First-principles data

PBEsol ΔSCF on r2SCAN+rVV10 geometries predicts that a surface Ga atom (bonded to 5 O, and to Br of the adsorbate; 1.7 Å below the adsorbate-free surface's top heavy atom) beside reacted HBr (split into Br (on Ga) and H (on O)) on hydroxyl-terminated beta-Ga2O3 (010) surface carrying 5.8 OH/nm² at terminal sites and 5.8 OH/nm² at bridging sites (coverage 0.73 per nm²) (remark: its lab check passed, but had no case like this; other products may be lower) has a core-level Ga 2p3/2 binding-energy shift (relative to the substrate's own line) of 0.02 eV.
HSE06 ΔSCF on r2SCAN+rVV10 geometries predicts that a surface Ga atom (bonded to 3 N, and to O of the adsorbate; 0.1 Å above the adsorbate-free surface's top heavy atom) beside reacted iPrOH (split into C3H7O (on Ga) and H (on N)) on bare GaN (10-10) substrate (coverage 1.01 per nm²) (remark: its lab check passed, but had no case like this; other products may be lower) has a core-level Ga 2p3/2 binding-energy shift (relative to the substrate's own line) of 0.19 eV.
PBEsol ΔSCF on r2SCAN+rVV10 geometries predicts that a Ga atom (bonded to 3 N, and to O of the surface) of intact adsorbed Ga(NMe2)3 on OH-terminated amorphous InGaZnO4 (6.9 OH nm⁻²) (coverage 0.86 per nm²) (remark: its lab check passed, but had no case like this; one small patch, and a learned potential made the glass; the surface is metastable, as it has a lower form; a bond of the surface opens) has a core-level Ga 2p3/2 binding-energy shift (relative to the substrate's own line) of 0.34 eV.